Computed values

Within r²SCAN, K4Mg2TiNiAs4 (I222) is found to have a shear modulus of 20 GPa and a modulus of elasticity of 49 GPa. Within r²SCAN, ordered GaAs₀.₂₅P₀.₇₅ (P-43m, cubic) is found to have a shear modulus of 55 GPa and a modulus of elasticity of 136 GPa.